DFT results

[r²SCAN+U] Rb2KFeOF5 [I4mm]: energy above hull (E_hull) = 80 meV atom⁻¹, crystal density = 3.69 g/cm³
[r2SCAN meta-GGA] BaLaRh4 [F-43m]: imaginary part of the interband dielectric function at 0.5 eV = 52, imaginary part of the interband dielectric function at 0.75 eV = 62, imaginary part of the interband dielectric function at 1 eV = 51, imaginary part of the interband dielectric function at 1.25 eV = 30, imaginary part of the interband dielectric function at 1.5 eV = 32, imaginary part of the interband dielectric function at 2 eV = 18
[r²SCAN+rVV10] RbNa2AgBr4 [Cmcm]: formation energy = -1.48 eV atom⁻¹
[r2SCAN meta-GGA] V3Pd [Cmmm]: modulus of hydrostatic compression = 125 GPa
[r²SCAN+rVV10] Ba3Pd2Bi7 [Cmmm]: Pd–Bi nearest-neighbor distance = 2.77 Å, Ba–Bi nearest-neighbor distance = 3.58 Å
[r2SCAN meta-GGA] BaPd6In12 [R-3m]: abs(CQ) for Pd = 12.1 MHz, highest Pd NQR frequency = 3.47 MHz
[r2SCAN meta-GGA] CrAu5 [Cm]: unsigned on-site spin magnetic moment (Cr, w/ SOC) = 3.74 μ_B
[r2SCAN meta-GGA] Ba2Pd4AuSn3 [P-4m2]: perceptual lightness L* = 77, color coordinate a* = 2, CIELAB yellow-blue coordinate b* = 11, chroma C* = 11
[r2SCAN meta-GGA] ZrPdIn5 [P4/mmm]: Zr 4d projected DOS at the Fermi level (states/eV per Zr atom) = 0.83, Pd 4d projected DOS at the Fermi level (states/eV per Pd atom) = 0.16, In 5s projected DOS at the Fermi level (states/eV per In atom) = 0.087, In 5p projected DOS at the Fermi level (states/eV per In atom) = 0.21
[r2SCAN meta-GGA] BaMg11Ag [C2/m]: elastic tensor component C44 = 38.3 GPa, elastic tensor component C55 = 16.3 GPa, elastic tensor component C66 = 15.0 GPa, elastic tensor component C15 = -0.9 GPa, elastic tensor component C25 = -6.3 GPa, elastic tensor component C35 = 3.3 GPa
[HSE06 hybrid DFT] Rb2ZrBr4F2 [C2/m]: calculated Eg (direct) = 3.94 eV, calculated fundamental gap including spin–orbit effects = 3.90 eV
[r2SCAN meta-GGA] La2NiPtP2 [P-6m2]: average Bader charge of La = 1.62 e, average Bader charge of Ni = -0.33 e, average Bader charge of Pt = -0.96 e, average Bader charge of P = -0.98 e